Crystal & System & Functional & Remark & Result \\
\hline
ZnTe (F-43m) with Cu on 3.12% of the Zn sites (5.6×10²⁰ cm⁻³) & periodic array of neutral dopants, at the undoped r2SCAN+rVV10 lattice, no spin-orbit coupling & r2SCAN & the same calculation in HSE06 missed its lab check & Burstein–Moss shift of the undoped host at the same hole concentration in the rigid-band approximation 0.290 eV; optical effective mass m*_opt (undoped host, rigid bands, same hole concentration) 0.522 m₀; unscreened plasma frequency ħω_p (rigid-band model of the undoped host, same hole density) 1.21 eV \\
2H-CdSe (P6₃mc) doped with In at 6.25% of the Cd sites (1.1×10²¹ In per cm³) & periodic array of neutral dopants, at the undoped r2SCAN+rVV10 lattice, no spin-orbit coupling & HSE06 on r2SCAN geometries & this method missed its lab check & increase in the optical gap ΔE_g,opt (undoped host, rigid bands, equal electron density) 1.606 eV; optical effective mass m*_opt from rigidly filling the undoped host's conduction band with as many electrons 0.443 m₀; unscreened plasmon energy of the undoped host at matched electron density in the rigid-band approximation (RBA) 1.85 eV \\
InP (F-43m) at a substitutional Ca doping level of 6.1×10²⁰ cm⁻³ (In-site dopant fraction x = 3.12%) & periodic array of neutral dopants, at the undoped r2SCAN+rVV10 lattice, no spin-orbit coupling & LAK on r2SCAN geometries & the same calculation in HSE06 missed its lab check & shift of the absorption edge to higher energy 0.334 eV; hole conductivity effective mass 0.670 m₀; unscreened Drude plasma energy 1.12 eV \\
InP (F-43m) at a substitutional Mn doping level of 6.1×10²⁰ cm⁻³ (In-site dopant fraction x = 3.12%) & periodic array of neutral dopants, at the undoped r2SCAN+rVV10 lattice, site symmetry -43m, no spin-orbit coupling & r2SCAN & the same calculation in HSE06 missed its lab check & Burstein–Moss shift of the undoped host at the same hole concentration in the rigid-band approximation 0.324 eV; optical effective mass m*_opt (undoped host, rigid bands, same hole concentration) 0.512 m₀; unscreened plasma frequency ħω_p (rigid-band model of the undoped host, same hole density) 1.28 eV \\
InSb (F-43m) at a substitutional Be doping level of 9.0×10²⁰ cm⁻³ (In-site dopant fraction x = 6.25%) & periodic array of neutral dopants, at the undoped r2SCAN+rVV10 lattice, no spin-orbit coupling & LAK on r2SCAN geometries & the same calculation in HSE06 missed its lab check & shift of the absorption edge to higher energy 0.617 eV; hole conductivity effective mass 0.416 m₀; unscreened Drude plasma energy 1.73 eV \\
CdTe (F-43m) with As on 6.25% of the Te sites (9.0×10²⁰ cm⁻³) & periodic array of neutral dopants, at the undoped r2SCAN+rVV10 lattice, no spin-orbit coupling & r2SCAN & the same calculation in HSE06 missed its lab check & shift of the absorption edge to higher energy 0.267 eV; hole conductivity effective mass 0.632 m₀; unscreened Drude plasma energy 1.40 eV \\
Zn2SnO4 (P4122) with W on 12.5% of the Zn sites (3.1×10²¹ cm⁻³) & periodic array of neutral dopants, site beside 6 O, at the undoped r2SCAN lattice, site symmetry 2, no spin-orbit coupling & r2SCAN & the same calculation in HSE06 missed its lab check & increase in the optical gap ΔE_g,opt (undoped host, rigid bands, equal electron density) 1.912 eV; optical effective mass m*_opt from rigidly filling the undoped host's conduction band with as many electrons 0.591 m₀; unscreened plasmon energy of the undoped host at matched electron density in the rigid-band approximation (RBA) 2.68 eV \\
heavily Mg-doped GaAlAs₂ (P-4m2) with 6.25% substitution on the Al sublattice (6.8×10²⁰ cm⁻³) & ordered alloy, periodic array of neutral dopants, at the undoped r2SCAN lattice, no spin-orbit coupling & LAK on r2SCAN geometries & the same calculation in HSE06 missed its lab check & shift of the absorption edge to higher energy 0.166 eV; hole conductivity effective mass 0.521 m₀; unscreened Drude plasma energy 1.35 eV \\
cubic In₂O₃ (space group Ia-3) in which Br replaces 2.08% of the O atoms (9.5×10²⁰ cm⁻³) & periodic array of neutral dopants, at the undoped r2SCAN lattice, no spin-orbit coupling & r2SCAN & the same calculation in HSE06 missed its lab check & increase in the optical gap ΔE_g,opt (undoped host, rigid bands, equal electron density) 1.221 eV; optical effective mass m*_opt from rigidly filling the undoped host's conduction band with as many electrons 0.389 m₀; unscreened plasmon energy of the undoped host at matched electron density in the rigid-band approximation (RBA) 1.84 eV \\
R3m InGaZnO₄ with 2.78% of the O atoms replaced by Br (1.4×10²¹ cm⁻³) & crystal with Ga and Zn in separate layers, periodic array of neutral dopants, site beside 1 Ga and 3 Zn, at the undoped r2SCAN lattice, site symmetry m, no spin-orbit coupling & r2SCAN & the same calculation in HSE06 missed its lab check & increase in the optical gap ΔE_g,opt (undoped host, rigid bands, equal electron density) 1.350 eV; optical effective mass m*_opt from rigidly filling the undoped host's conduction band with as many electrons 0.467 m₀; unscreened plasmon energy of the undoped host at matched electron density in the rigid-band approximation (RBA) 2.01 eV \\
CdTe (F-43m) at a substitutional Li doping level of 4.5×10²⁰ cm⁻³ (Cd-site dopant fraction x = 3.12%) & periodic array of neutral dopants, at the undoped r2SCAN+rVV10 lattice, no spin-orbit coupling & r2SCAN & the same calculation in HSE06 missed its lab check & shift of the absorption edge to higher energy 0.306 eV; hole conductivity effective mass 0.634 m₀; unscreened Drude plasma energy 0.991 eV \\
GaSb (F-43m) at a substitutional Ca doping level of 5.5×10²⁰ cm⁻³ (Ga-site dopant fraction x = 3.12%) & periodic array of neutral dopants, at the undoped r2SCAN+rVV10 lattice, site symmetry 3m, no spin-orbit coupling & TASK on r2SCAN geometries & the same calculation in HSE06 missed its lab check; another form is close in energy, and other methods may prefer it & Burstein–Moss shift of the undoped host at the same hole concentration in the rigid-band approximation 0.504 eV; optical effective mass m*_opt (undoped host, rigid bands, same hole concentration) 0.306 m₀; unscreened plasma frequency ħω_p (rigid-band model of the undoped host, same hole density) 1.57 eV \\
ZnO (space group P6_3mc) doped with 5.9×10²⁰ cm⁻³ of Br replacing 1.39% of the O atoms & periodic array of neutral dopants, at the undoped r2SCAN lattice, no spin-orbit coupling & LAK on r2SCAN geometries & the same calculation in HSE06 missed its lab check & increase in the optical gap ΔE_g,opt (undoped host, rigid bands, equal electron density) 0.923 eV; optical effective mass m*_opt from rigidly filling the undoped host's conduction band with as many electrons 0.398 m₀; unscreened plasmon energy of the undoped host at matched electron density in the rigid-band approximation (RBA) 1.43 eV \\
GaAlAs₂ in the P-4m2 structure with 12.5% Zn occupancy of the Al sublattice (1.4×10²¹ cm⁻³) & ordered alloy, periodic array of neutral dopants, at the undoped r2SCAN lattice, no spin-orbit coupling & LAK on r2SCAN geometries & the same calculation in HSE06 missed its lab check & shift of the absorption edge to higher energy 0.185 eV; hole conductivity effective mass 0.522 m₀; unscreened Drude plasma energy 1.90 eV \\
CdTe (F-43m) with Al on 6.25% of the Cd sites (9.0×10²⁰ cm⁻³) & periodic array of neutral dopants, at the undoped r2SCAN+rVV10 lattice, no spin-orbit coupling & TASK on r2SCAN geometries & the same calculation in HSE06 missed its lab check & increase in the optical gap ΔE_g,opt (undoped host, rigid bands, equal electron density) 1.147 eV; optical effective mass m*_opt from rigidly filling the undoped host's conduction band with as many electrons 0.421 m₀; unscreened plasmon energy of the undoped host at matched electron density in the rigid-band approximation (RBA) 1.72 eV \\
GaSb (F-43m) at a substitutional Si doping level of 5.5×10²⁰ cm⁻³ (Sb-site dopant fraction x = 3.12%) & periodic array of neutral dopants, at the undoped r2SCAN+rVV10 lattice, no spin-orbit coupling & TASK on r2SCAN geometries & the same calculation in HSE06 missed its lab check & shift of the absorption edge to higher energy 0.511 eV; hole conductivity effective mass 0.309 m₀; unscreened Drude plasma energy 1.57 eV \\